Calculated properties

Formula & Case & Theory & Remark & Result \\
\hline
fcc Rh(111) with a single F adatom per supercell & 100 Å² surface cell & r2SCAN + Boltzmann transport & this method missed its lab check & degree of diffuse electron scattering, 1 - p (0 when purely specular) 0.756; Δρ·d per surface, thick-film limit 3.92 μΩ cm nm; diffuse scattering cross-section per defect, σ_diff 12.3 Å²; excess ρ·t over the clean surface for a normalized defect density of 1 nm⁻² 0.64 μΩ cm nm \\
θ-CuAl2(110) (Al-terminated) with one O_ads per cell & cut with its top layer 1.35 Å above the next (Al) layer, termination variant 1, 163 Å² surface cell & LAK + Boltzmann transport & the same calculation in r2SCAN missed its lab check on pure metals & degree of diffuse electron scattering, 1 - p (0 when purely specular) 0.559; thickness-normalized surface resistivity contribution, Δρ·t per surface, thick film, current-direction average 7.51 μΩ cm nm; excess resistivity × film thickness per surface, thick-film limit, for current flow along [001] 5.97 μΩ cm nm; excess resistivity × film thickness per surface, thick-film limit, for current flow along [1-10] 9.05 μΩ cm nm; diffuse scattering cross-section per defect, σ_diff 27.3 Å²; excess ρ·t over the clean surface for a normalized defect density of 1 nm⁻² 3.67 μΩ cm nm \\
CsCl-type RuAl(110) roughened by a half-monolayer strip of its own atoms between two straight steps & steps about 12.7 Å apart, 76 Å² surface cell & LAK + Boltzmann transport & the same calculation in r2SCAN missed its lab check on pure metals & degree of diffuse electron scattering, 1 - p (0 when purely specular) 0.641; thickness-normalized surface resistivity contribution, Δρ·t per surface, thick film, current-direction average 7.01 μΩ cm nm; per-surface coefficient of the 1/thickness term in thick-film resistivity along [001], parallel to the step edges 1.03 μΩ cm nm; (ρ − ρ_bulk)·t per surface of a thick film (current along [1-10], ⊥ steps) 13.09 μΩ cm nm \\
Si-terminated A15 Mo3Si(111) with a flat, clean surface & primitive surface cell & LAK + Boltzmann transport & the same calculation in r2SCAN missed its lab check on pure metals & degree of diffuse electron scattering, 1 - p (0 when purely specular) 0.991; Δρ·d per surface, thick-film limit 16.38 μΩ cm nm; degree of diffuse electron scattering 1 - p without relaxation (0 when purely specular) 0.997; (ρ_film − ρ0)·t/2 for a thick film with two identical, totally diffuse surfaces 16.52 μΩ cm nm \\
bcc Mo(211) surface with randomly deposited H at a coverage of 8.2 atoms/nm² after annealing & mean of 2 samples, 146 Å² surface cell & LAK + Boltzmann transport & the same calculation in r2SCAN missed its lab check & degree of diffuse electron scattering, 1 - p (0 when purely specular) 0.604; thickness-normalized surface resistivity contribution, Δρ·t per surface, thick film, current-direction average 7.16 μΩ cm nm; excess resistivity × film thickness per surface, thick-film limit, for current flow along [1-1-1] 6.12 μΩ cm nm; excess resistivity × film thickness per surface, thick-film limit, for current flow along [01-1] 8.20 μΩ cm nm \\
Pnma Rh2Si(010) with a flat, clean surface & primitive surface cell & PBEsol + Boltzmann transport & the same calculation in r2SCAN missed its lab check on pure metals & degree of diffuse electron scattering, 1 - p (0 when purely specular) 0.472; thickness-normalized surface resistivity contribution, Δρ·t per surface, thick film, current-direction average 10.71 μΩ cm nm; excess resistivity × film thickness per surface, thick-film limit, for current flow along [100] 15.02 μΩ cm nm; excess resistivity × film thickness per surface, thick-film limit, for current flow along [001] 6.48 μΩ cm nm; degree of diffuse electron scattering 1 - p without relaxation (0 when purely specular) 0.480; (ρ_film − ρ0)·t/2 for a thick film with two identical, totally diffuse surfaces 22.71 μΩ cm nm \\
fcc Cu(110) with a single N adatom per supercell & 108 Å² surface cell & PBEsol + Boltzmann transport & the same calculation in r2SCAN missed its lab check & degree of diffuse electron scattering, 1 - p (0 when purely specular) 0.514; thickness-normalized surface resistivity contribution, Δρ·t per surface, thick film, current-direction average 6.74 μΩ cm nm; excess resistivity × film thickness per surface, thick-film limit, for current flow along [1-10] 6.02 μΩ cm nm; excess resistivity × film thickness per surface, thick-film limit, for current flow along [001] 7.46 μΩ cm nm; diffuse scattering cross-section per defect, σ_diff 43.7 Å²; excess ρ·t over the clean surface for a normalized defect density of 1 nm⁻² 5.72 μΩ cm nm \\
fcc Al(111) with one adsorbed Si atom per cell & 111 Å² surface cell & r2SCAN + Boltzmann transport & this method missed its lab check & degree of diffuse electron scattering, 1 - p (0 when purely specular) 0.621; Δρ·d per surface, thick-film limit 5.88 μΩ cm nm; diffuse scattering cross-section per defect, σ_diff 16.0 Å²; excess ρ·t over the clean surface for a normalized defect density of 1 nm⁻² 1.51 μΩ cm nm \\
F-adsorbed Si-terminated NiSi2(111) surface of the fluorite phase, 1 F atom per cell & cut with its top layer 0.78 Å above the next (Ni) layer, 151 Å² surface cell & r2SCAN + Boltzmann transport & this method missed its lab check on pure metals & degree of diffuse electron scattering, 1 - p (0 when purely specular) 0.531; Δρ·d per surface, thick-film limit 16.09 μΩ cm nm; diffuse scattering cross-section per defect, σ_diff 5.3 Å²; excess ρ·t over the clean surface for a normalized defect density of 1 nm⁻² 1.61 μΩ cm nm \\
RhSi(010) surface, MnP prototype, beneath a thin TiN film quenched from the melt & layer of 44 atoms per nm², mean of 2 samples, 142 Å² surface cell & r2SCAN + Boltzmann transport & this method missed its lab check on pure metals; a learned potential made the layer; so thin a layer can crystallize, which makes the result depend on the cell & degree of diffuse electron scattering, 1 - p (0 when purely specular) 0.832; thickness-normalized surface resistivity contribution, Δρ·t per surface, thick film, current-direction average 165.75 μΩ cm nm; excess resistivity × film thickness per surface, thick-film limit, for current flow along [100] 297.59 μΩ cm nm; excess resistivity × film thickness per surface, thick-film limit, for current flow along [001] 35.85 μΩ cm nm \\
pristine Si-terminated (011) surface of MnP-type NiSi & cut with its top layer 0.78 Å above the next (Ni) layer, primitive surface cell & r2SCAN + Boltzmann transport & this method missed its lab check on pure metals & degree of diffuse electron scattering, 1 - p (0 when purely specular) 0.900; thickness-normalized surface resistivity contribution, Δρ·t per surface, thick film, current-direction average 20.26 μΩ cm nm; excess resistivity × film thickness per surface, thick-film limit, for current flow along [100] 11.32 μΩ cm nm; excess resistivity × film thickness per surface, thick-film limit, for current flow along [01-1] 29.18 μΩ cm nm; degree of diffuse electron scattering 1 - p without relaxation (0 when purely specular) 0.899; (ρ_film − ρ0)·t/2 for a thick film with two identical, totally diffuse surfaces 22.52 μΩ cm nm \\
fcc Ir(100) with a single Al adatom per supercell & 118 Å² surface cell & LAK + Boltzmann transport & the same calculation in r2SCAN missed its lab check & degree of diffuse electron scattering, 1 - p (0 when purely specular) 0.377; Δρ·d per surface, thick-film limit 2.83 μΩ cm nm; diffuse scattering cross-section per defect, σ_diff 13.1 Å²; excess ρ·t over the clean surface for a normalized defect density of 1 nm⁻² 0.99 μΩ cm nm \\